Compound	Space group	Case	Functional	Remark	Result
short-circuited TiN(111)/wz-Al0.67Sc0.33N(0001)/TiN(111) heterostructure with each electrode terminated by its Ti plane	-	8 cation planes thick, ordered alloy with zigzag chains of the rarer cation, rock-salt TiN strained to fit the film, abrupt single-domain model, with 1/3 H added for each outermost cation at its top interface	TASK on r2SCAN+rVV10 geometries	not checked against measurements; the electrode is strained by up to 5.6%	difference between the polarities in the two interfaces' mean electron barrier (polarized up minus down) -0.21 eV
anatase titanium dioxide	I41/amd	Cr_{Ti}, charge state 0, spin S = 1, roughly C2v local symmetry	DFT-HSE06	-	net spin on all the Cr atoms 2.00 electrons; net spin on all the O atoms -0.06 electrons; net spin on all the Ti atoms 0.05 electrons
amorphous In-Ga mixed oxide with a molar In-to-Ga ratio of 2:1	-	In atom (bonded to 5 O at 2.09 to 2.33 Å), quenched sample no. 4, free of defects	HSE06 on r2SCAN geometries	such values missed their lab check, which had only other elements; a learned potential made the glass	quadrupole coupling C_Q of ¹¹⁵In 411 MHz
cubic indium oxide	-	nearest-neighbor Mo_{In}–N_{O} pair, lowest-energy structure taken separately for each charge	DFT-r2SCAN	the supercell may bias an open shell's anisotropy; not checked against measurements	lowest principal value of the elastic dipole (positive if it expands the crystal) (charge +1, Fermi level at the valence band top) -4.8 eV; middle principal value of the elastic dipole (positive if it expands the crystal) (charge +1, Fermi level at the valence band top) -3.7 eV; highest principal value of the elastic dipole (positive if it expands the crystal) (charge +1, Fermi level at the valence band top) -2.3 eV
adsorbate-free Ir(111)	-	N atom (bonded to 2 C and Si; one of 2 alike) of intact adsorbed SiH2(NEt2)2, at a coverage of 0.63/nm²	r2SCAN+rVV10	at best metastable, as a reacted form is lower	shortest bond length N-C 1.43 Å; longest bond length N-C 1.46 Å; bond length N-Si 1.73 Å; height above the adsorbate-free surface's top heavy atom 4.0 Å
hafnium nitride (HfN)	Fm-3m	phosphorus diffusing interstitially, at the rate-limiting saddle point for three-dimensional migration, P adjacent to 2 N and 2 Hf, while at equilibrium P replaces one N and pushes it off its site	DFT-r2SCAN	-	vibrational energy ħω of P in the fixed host (lower of two modes across the path) 40 meV; vibrational energy ħω of P in the fixed host (higher of two modes across the path) 91 meV
amorphous indium gallium zinc oxide with an atomic ratio of In:Ga:Zn = 4:1:1	-	O atom (bonded to 4 In at 2.15 to 2.28 Å), quenched sample no. 6, free of defects	HSE06 on r2SCAN geometries	such values missed their lab check; a learned potential made the glass	quadrupole coupling C_Q of ¹⁷O -4.59 MHz
single added Rh atom in borophosphosilicate glass of composition B:P:Si = 3:2:14	-	charge +2, Fermi level at the gap centre, ⟨lowest-energy site⟩ averaged over the simulation cells	DD-PBE0 on r2SCAN geometries	not checked against measurements; the glass is a bond-switching model	solution energy (against a free Rh atom) -0.94 eV
amorphous In-Ga mixed oxide with a molar In-to-Ga ratio of 1:5	-	Ga atom (bonded to 4 O; to 5 O without the defect; 3.65 Å from the defect) at interstitial H (charge -1; as a hydroxyl; nearest metals Ga at 2.4 Å, Ga at 2.6 Å, Ga at 2.7 Å, Ga at 2.7 Å and Ga at 2.8 Å)	HSE06 on r2SCAN geometries	such values missed their lab check; a learned potential made the glass; metals trap two of the electrons, and in HSE06 such forms are almost never as stable as charge +1	quadrupole coupling C_Q of ⁷¹Ga -19.5 MHz
Ru(10-10) surface carrying 26.2 adsorbed fluorine atoms per nm², with no termination before adsorption	-	A = 0.92 nm² per surface cell	r2SCAN+rVV10	a rebuilt layer, which a real surface needn't reach; from a provisional projection; its electronic state is in doubt; r2SCAN+rVV10's magnetism here may be an artefact	mean ICOHP of the intact back bonds to Ru before the modification (surface Ru bonded to 1 F of the added atoms) -1.46 eV; mean ICOHP of the intact back bonds to Ru after the modification (surface Ru bonded to 1 F of the added atoms) -1.53 eV
HfZrO4	Pc	Sc on Hf's site next to interstitial H, net spin 1 μB at charge +1 and 0 μB at charge 0, in a metastable form at charge +1	DD-r2SCAN + one-dimensional multiphonon theory with HSE06 coupling	the host also self-traps holes; from an extrapolated curve; such values missed their lab check badly, and real capture can be far faster	direct multiphonon capture cross-section at 300 K (hole capture at charge 0) 1.5e-14 cm²
low-cristobalite SiO2 (101) facet terminated by single silanols at 4.9/nm²	-	Hf atom (in C2H3Cl2HfO2; bonded to 2 O and 2 Cl, and to 2 O of the surface) of the adsorbed product of the step O-HfCl3* + AcOH → O-HfCl2(OAc)* + HCl (earlier: HfCl4 binds at O-H and loses Cl as HCl), at a coverage of 0.61/nm²	r2SCAN+rVV10	the product may have lower forms	height above the adsorbate-free surface's top heavy atom 1.3 Å
amorphous indium gallium zinc oxide with an atomic ratio of In:Ga:Zn = 3:1:1	-	In atom (neighbours O at 2.10, 2.12, 2.16, 2.16, 2.18 and 2.59 Å; nearest metal Zn at 2.90 Å; 2.96 Å from the defect) at interstitial H (charge +1; as a hydroxyl; nearest metals Ga at 2.4 Å, Zn at 2.4 Å, Zn at 2.7 Å, In at 3.0 Å and In at 3.2 Å)	r2SCAN ΔSCF	not checked against measurements; a learned potential made the glass; without the cell's charged background, about 0.2 eV higher per unit of positive charge	core-level In 3d binding-energy shift (relative to its element's mean in the defect-free film) -0.17 eV
diffusion of the substitutional Mg–V_Ni complex along the [1-10]-axis Σ3 (111) symmetric tilt grain boundary of NiAl (CsCl type)	-	-	DFT-PBEsol	not checked against measurements	segregation energy from the same defect in bulk NiAl (negative if bound) -0.83 eV
o-ZrO2 (Pca2_1) anion-codoped with N (1.56% of the anion sites) and H (1.56% of the anion sites)	-	zero stress, Zr32O62NH supercell, homogeneous polarization switching via the tetragonal phase	DFT-PBEsol	not checked against measurements	switching barrier 38.4 meV per formula unit; energy of the reversed state relative to the start, with the dopants left in place 2.0 meV per formula unit; spontaneous polarization (half the charge switched along c) 52.9 μC/cm²
nitrogen in place of carbon close to where SiO2 meets the polar surfaces of the 4H polytype of SiC	-	site bound to 4 Si in 4H-SiC, 1.5 Å from interface 1, where its (0001) silicon face meets SiO2	DFT-r2SCAN	one site in one model; shallow levels aren't counted	stable charge across the gap of 4H-SiC 1 e
monoclinic HfO2	P21/c	Al on Hf's site next to Ti on Hf's site, charge 0, spin 1/2, about C1 symmetry, nucleus: O with 1 Al at 2.10 Å, 1 Ti at 2.24 Å and 1 Hf at 2.26 Å, with the most spin	DFT-HSE06	a lower, rearranged state exists	principal ¹⁷O hyperfine value (smallest in size) 77.9 MHz; principal ¹⁷O hyperfine value (middle in size) 80.2 MHz; principal ¹⁷O hyperfine value (largest in size) -309 MHz; core-polarization part of the isotropic ¹⁷O hyperfine coupling 112 MHz
BP	F-43m	-	DFT-r2SCAN	-	Bader charge of P (on the site beside 4 B) -0.68 e; Bader charge of B (on the site beside 4 P) 0.68 e
amorphous InGaZnO4 (cooled at 3 K/ps)	-	In atom (neighbours O at 2.09, 2.10, 2.11 and 2.18 Å; nearest metal In at 3.24 Å; 2.22 Å from the defect) with the most spin in its sphere at an O vacancy with one H 2.8 Å away (charge 0; as H on metal; the missing O was bonded to 1 Ga and 3 Zn; the metals nearest to the vacant site are Zn at 1.9 Å, In at 2.2 Å, Zn at 2.6 Å, Zn at 2.7 Å and Zn at 3.1 Å)	HSE06 on r2SCAN geometries	a learned potential made the glass; it may ionize in a larger cell; this form is never the stable one in HSE06	net s spin on the atom (in its PAW sphere) 0.063 electrons; net p spin on the atom (in its PAW sphere) 0.039 electrons; net d spin on the atom (in its PAW sphere) 0.010 electrons
α-gallium nitride	-	nearest-neighbor F_{N}–S_{N} pair, spin state with total moment 1 μB for defect charge +2 and 0 μB for defect charge +1	DD-r2SCAN + one-dimensional multiphonon theory with HSE06 coupling	one charge is never the lowest (negative U); the pair isn't bound at some charges; from an extrapolated curve; such values missed their lab check badly, and real capture can be far faster	direct multiphonon capture cross-section at 300 K (electron capture at charge +2) 3.3e-14 cm²
Si(110), with one H on each top Si atom	-	ordered monolayer of the alkyne C10H18 (Si-H* + R-C≡CH → Si-CH=CHR*, R = octyl), 4.79 molecules per nm², 2 per cell	BEEF-vdW on rev-vdW-DF2 geometries	this kind of calculation missed its lab check; such changes were mostly too negative	change in work function on coating (the step in the vacuum level, with no band bending) -1.08 eV
GaSb (F-43m) with Sn on 3.12% of the Sb sites (5.5×10²⁰ cm⁻³)	-	periodic array of neutral dopants, at the undoped r2SCAN+rVV10 lattice, no spin-orbit coupling	DFT-r2SCAN	the same calculation in HSE06 missed its lab check	rise of the absorption edge (undoped host with as many holes in rigid bands) 0.487 eV; optical effective mass (undoped host with as many holes in rigid bands) 0.320 m_e; unscreened plasma energy (undoped host with as many holes in rigid bands) 1.54 eV
w-aluminum nitride	-	nearest-neighbor Y_{Al}–V_{N} pair, charge +2, spin 1/2, about Cs symmetry, nucleus: Al with 4 N at 1.86 to 1.91 Å, 2.92 Å from the atom with the most spin, mean of 2 alike	r2SCAN on HSE06 geometries	the isotropic part lacks core polarization	isotropic ²⁷Al hyperfine coupling a 9.48 MHz; axial ²⁷Al hyperfine coupling b (A∥ = a + 2b) 0.76 MHz
gas-phase protonolysis TS for TaI5 + HN(CH3)2 → Ta(N(CH3)2)I4 + HI	-	S = 0 pathway, step 2 of 2	ωB97X-D3(BJ)	-	Ta-I distance (bond that the reaction breaks) 4.36 Å; Ta-I Mayer bond order (bond that the reaction breaks) 0.09; H-N distance (bond that the reaction breaks) 1.43 Å; H-N Mayer bond order (bond that the reaction breaks) 0.24; Ta-N distance (bond that the reaction forms) 2.07 Å; Ta-N Mayer bond order (bond that the reaction forms) 0.90
tantalum nitride (TaN)	Fm-3m	free-standing (111) slab, 2.92 nm thick,, 23-atomic-layer slab, Ta termination on both surfaces, 300 K, current ∥ [10-1]	PBEsol + non-self-consistent spin-orbit coupling on rescaled r2SCAN geometries	not checked against measurements	ballistic conductance per width 32.8 G₀/nm; ballistic conductance per cross-sectional area 0.874 ×10¹⁵ S/m²; ratio to the bulk's ballistic conductance per area 0.555; ratio to the bulk's conductivity (at the same constant relaxation time) 0.364
zircon-type hafnium silicate	-	nearest-neighbor Ti_{Hf}–V_{Si} pair, charge -1, spin 1/2, about C2v symmetry, nucleus: O with 1 O at 1.31 Å and 2 Hf at 2.14 to 2.81 Å, with the most spin, mean of 2 alike	PBEsol on HSE06 geometries	-	isotropic ¹⁷O hyperfine coupling a -18.3 MHz; axial ¹⁷O hyperfine coupling b (A∥ = a + 2b) -80.8 MHz; net spin on the atom (in its Voronoi cell) 0.479 electrons
reaction Co(EtCp)* → Co* + (EtCp)* on Co/Si-terminated CoSi2(110)	-	-	r2SCAN+rVV10//rev-vdW-DF2	this method puts whole depositions too far uphill	reaction energy (each species adsorbed separately) -0.31 eV
(Mg, V) co-doped layered hexagonal AlN with 25% Mg and 12.5% V on the cation sites, layers held flat	-	zero pressure, one Al30Mg12V6N48 SQS	HSE06 on r2SCAN+rVV10 geometries	not checked against measurements	energy relative to the wurtzite phase 79.6 meV per formula unit
Si-doped Σ13 (510)[001] symmetric tilt GB in fcc Cu	-	areal solute density 1.02 atoms/nm²	RPBE	the same calculation in r2SCAN missed its lab check	segregation energy from its most stable site in bulk Cu (negative if bound) (most stable site) -0.31 eV
fluorinated α-Al2O3(0001), with 10.2 F per nm²	-	reaction Al(CH3COO)2* + F* → Al vacancy + AlF(CH3COO)2(g) at a top Al atom (originally bonded to 3 F and 3 O), in a rebuilt form of the surface, 1.37 nm² cell	HSE06-D3(BJ)//r2SCAN+rVV10	not checked against measurements; the surface has many rebuilt forms, and lower ones may exist	desorption energy of the etch product 6.17 eV
Ruddlesden-Popper Sr5Hf4O13	-	stress-free, space group Cmc21	r2SCAN+rVV10	not checked against measurements	share of O in the valence band edge 0.95; share of Hf in the conduction band edge 0.81; share of Sr in the conduction band edge 0.14; share of O in the conduction band edge 0.05
amorphous Ga-Zn oxide (Ga:Zn = 2:1)	-	O atom (bonded to 2 Ga and 1 Zn; 3.11 Å from the defect) at interstitial H (charge -1; as a hydroxyl; nearest metals Ga at 2.4 Å, Ga at 2.5 Å, Ga at 2.6 Å, Ga at 2.8 Å and Zn at 3.0 Å)	DFT-r2SCAN	such values missed their lab check; a learned potential made the glass; metals trap two of the electrons; includes a lasting rearrangement of the glass	quadrupole coupling C_Q of ¹⁷O 5.21 MHz; field-gradient asymmetry η 0.76